Crystal, Case, Functional, Remark, Result
a-Al2O3 with 7.2 OH groups per nm² after chemisorption of Ru(PhEt)(Et-chd) at a surface O-H site to form O-Ru(PhEt)(Et-chd·H)*, "reaction Ru(PhEt)(Et-chd·H)* + H2 → RuH(PhEt)* + Et-chd·H2, supercell area 1.11 nm², p_gas = 10 Pa", transition-state theory on optB88-vdW//r2SCAN+rVV10, not checked against measurements; a higher saddle may lie on the way; a lower path may exist; its electronic state is in doubt; one patch of a glass that a learned potential made; the slab has a lower form; with estimated vibrations, "log10 of the surface reaction rate constant relative to the adsorbed state, k in s⁻¹, T = 250 °C -2.0"
"methylated amorphous SiO2 (a model of SiOCH), with 2.8 Si-CH3 and 1.4 OH per nm²", "reaction O-H* + Ru(dmbd)(CO)3 → O-Ru(CO)3(dmbd·H)* (Ru(dmbd)(CO)3 = tricarbonyl(2,3-dimethylbutadiene)ruthenium) at a full inhibitor layer of (dimethylamino)trimethylsilane (bound by SiMe3(NMe2) + H* → SiC3H9* + C2H7N; 0.7 per nm²), 1.45 nm² cell, gas at 10 Pa", transition-state theory on optB88-vdW//r2SCAN+rVV10, not checked against measurements; an unconfirmed saddle; one patch of a glass that a learned potential made; the slab may have a lower form; with estimated vibrations, "log10 of the surface reaction rate constant relative to the adsorbed state, k in s⁻¹, T = 250 °C -4.7"
bare Ru(0001), "reaction MoO2Cl2 → MoOCl2* + O* at a full inhibitor layer of acetic acid (bound by AcOH → C2H3O2* + ½ H2; 7.6 per nm²), less one molecule per cell,, 1.57 nm² cell, gas at 10 Pa", transition-state theory on optB88-vdW//r2SCAN+rVV10, "not checked against measurements; an unconfirmed saddle; the adsorbed precursor is ionized, so this holds only at about one per cell; with estimated vibrations", "log10 of the surface reaction rate constant relative to the adsorbed state, k in s⁻¹, T = 400 °C 6.6"
amorphous HfO2 with 6.7 OH/nm², "reaction O-[C6H11]* + HfCp(NMe2)3 → O-Hf(C5H5)(NMe2)2* + [C6H11]NMe2 (HfCp(NMe2)3 = (cyclopentadienyl)tris(dimethylamido)hafnium) at a full inhibitor layer of 3-hexyne (bound by hexyne + H* → C6H11*; 2.5 per nm²), supercell area 1.19 nm², p_gas = 10 Pa", transition-state theory on HSE06-D3(BJ)//r2SCAN+rVV10, not checked against measurements; a higher saddle may lie on the way; an unconfirmed saddle; one patch of a glass that a learned potential made; with estimated vibrations, "log10 of the surface reaction rate constant relative to the adsorbed state, k in s⁻¹, T = 250 °C -16.4"
bare TiN(100), "reaction [C5H4N]* + Ru(dmbd)(CO)3 → [C5H4N]Ru(dmbd)(CO)2* + CO (Ru(dmbd)(CO)3 = tricarbonyl(2,3-dimethylbutadiene)ruthenium) at a full inhibitor layer of pyridine (bound by pyridine → C5H4N* + ½ H2; 4.5 per nm²), 1.78 nm² cell, gas at 10 Pa", transition-state theory on optB88-vdW//r2SCAN+rVV10, "not checked against measurements; a structure isn't fully relaxed; from a constrained structure, not a true saddle; its electronic state is in doubt; with estimated vibrations", "log10 of the surface reaction rate constant relative to the adsorbed state, k in s⁻¹, T = 250 °C -48.5"
a-Si3N4 with 4.3 NH2/nm² and 4.3 NH/nm², "reaction N-H* + Ru(dmbd)(CO)3 → N-Ru(CO)3(dmbd·H)* (Ru(dmbd)(CO)3 = tricarbonyl(2,3-dimethylbutadiene)ruthenium), supercell area 1.16 nm², p_gas = 10 Pa", transition-state theory on optB88-vdW//r2SCAN+rVV10, r2SCAN+rVV10 missed its lab check on sticking probabilities; a lower path may exist; its edge-sharing tetrahedra may be unusually reactive; one patch of a glass that a learned potential made; the slab has a lower form; with estimated vibrations, "log10 of the surface reaction rate constant relative to the adsorbed state, k in s⁻¹, T = 250 °C -3.9"
clean tungsten (110) surface, "reaction TaCl5 → TaCl5* (between the inhibitors) at a full inhibitor layer of (dimethylamino)trimethylsilane (bound by SiMe3(NMe2) → SiC5H14N* + ½ H2; 2.0 per nm²), supercell area 1.48 nm², p_gas = 10 Pa", transition-state theory on rev-vdW-DF2//r2SCAN+rVV10, "not checked against measurements; from a constrained structure, not a true saddle; the inhibitors move aside, over an unknown barrier; the top may be a constrained point on the way into the layer; with estimated vibrations", "log10 of the surface reaction rate constant relative to the adsorbed state, k in s⁻¹, T = 400 °C 9.8"